Simulation summary

We ran r2SCAN+rVV10 on TlAgTe (Pnma) and found that its lowest optical vibration is 22 cm⁻¹ and its highest vibration at Γ, with the longitudinal shift is 137 cm⁻¹.
When K2NiP2 (Cmcm) is calculated with r2SCAN+rVV10, the lowest optical vibration is 89 cm⁻¹ and the highest vibration at Γ, with the longitudinal shift is 503 cm⁻¹.
When Br5I2LaRa2 (No. 11) is calculated with r2SCAN+rVV10, the lowest optical vibration is 26 cm⁻¹ and the top vibration frequency is 159 cm⁻¹.
We ran r2SCAN+rVV10 on As4Pd4Zr3 (No. 215) and found that its lowest optical vibration is 91 cm⁻¹ and its highest vibration at Γ, with the longitudinal shift is 241 cm⁻¹.
When KAsF6 (R-3) is calculated with r2SCAN+rVV10, the lowest optical vibration is 82 cm⁻¹, the highest vibration at Γ, with the longitudinal shift is 738 cm⁻¹ and the frequency of K in step with its own copies is 125 cm⁻¹.
We ran r2SCAN+rVV10 on Ga2S3 (Cmc21) and found that its lowest optical vibration is 45 cm⁻¹, its highest vibration at Γ, with the longitudinal shift is 443 cm⁻¹ and its total width of the hyperbolic ranges is 157 cm⁻¹.
When HgVO3 (P-1) is calculated with r2SCAN+rVV10, the lowest optical vibration is 46 cm⁻¹ and the highest vibration at Γ, with the longitudinal shift is 1019 cm⁻¹.
When BiSeI (Pnma) is calculated with r2SCAN+rVV10, the lowest optical vibration is 23 cm⁻¹ and the highest vibration at Γ, with the longitudinal shift is 194 cm⁻¹.
When HgSe4SnTl2 (No. 121) is calculated with r2SCAN+rVV10, the lowest optical vibration is 25 cm⁻¹, the highest vibration at Γ, with the longitudinal shift is 248 cm⁻¹ and the frequency of Tl in step with its own copies is 43 cm⁻¹.
When AgInS4Sn2 (No. 12) is calculated with r2SCAN+rVV10, the lowest optical vibration is 23 cm⁻¹ and the highest vibration at Γ, with the longitudinal shift is 301 cm⁻¹.
We ran r2SCAN+D4 on O5STi (No. 36) and found that its lowest optical vibration is 88 cm⁻¹, its highest vibration at Γ, with the longitudinal shift is 1285 cm⁻¹, its total width of the hyperbolic ranges is 909 cm⁻¹ and its lowest polar vibration is 132 cm⁻¹.
We ran r2SCAN+rVV10 on F4MgNa2 (No. 55) and found that its lowest optical vibration is 100 cm⁻¹, its highest vibration at Γ, with the longitudinal shift is 584 cm⁻¹, its total width of the hyperbolic ranges is 316 cm⁻¹ and its lowest polar vibration is 100 cm⁻¹.
We ran r2SCAN+rVV10 on Li4Tl2BeCl12 (P1) and found that its lowest optical vibration is 42 cm⁻¹, its highest vibration at Γ, with the longitudinal shift is 541 cm⁻¹, its total width of the hyperbolic ranges is 257 cm⁻¹ and its lowest polar vibration is 42 cm⁻¹.
We ran r2SCAN+rVV10 on InNaTe4Zn2 (No. 121) and found that its lowest optical vibration is 38 cm⁻¹ and its highest vibration at Γ, with the longitudinal shift is 220 cm⁻¹.
We ran r2SCAN+rVV10 on monoclinic BiBr6Cs3 and found that its lowest optical vibration is -12 cm⁻¹ and its top vibration frequency is 171 cm⁻¹.
When Cl2I3Sc (No. 12) is calculated with r2SCAN+rVV10, the lowest optical vibration is -15 cm⁻¹ and the highest vibration at Γ, with the longitudinal shift is 347 cm⁻¹.
When CuBC4N4 (P-43m) is calculated with r2SCAN+rVV10, the lowest optical vibration is 76 cm⁻¹, the highest vibration at Γ, with the longitudinal shift is 2317 cm⁻¹ and the total width of the hyperbolic ranges is 0 cm⁻¹.
We ran r2SCAN+rVV10 on BaO6Sb2 (No. 162) and found that its lowest optical vibration is 96 cm⁻¹, its highest vibration at Γ, with the longitudinal shift is 686 cm⁻¹ and its total width of the hyperbolic ranges is 157 cm⁻¹.
We ran r2SCAN+rVV10 on BaSb2Se4 (No. 14) and found that its lowest optical vibration is 23 cm⁻¹ and its highest vibration at Γ, with the longitudinal shift is 229 cm⁻¹.
We ran r2SCAN+rVV10 on S6Ti2Zr (No. 11) and found that its lowest optical vibration is 38 cm⁻¹ and its highest vibration at Γ, with the longitudinal shift is 386 cm⁻¹.
We ran r2SCAN+rVV10 on ClO4Ta (No. 9) and found that its lowest optical vibration is 32 cm⁻¹, its highest vibration at Γ, with the longitudinal shift is 951 cm⁻¹, its total width of the hyperbolic ranges is 644 cm⁻¹ and its lowest polar vibration is 46 cm⁻¹.